Simulation summary

| compound | theory | energy relative to the starting structure [eV] |
|---|---|---|
| Si: the Si(001) surface with 2 Ge, 1 Si and 2 H added, structure 743d64 | PBEsol | -1.55 |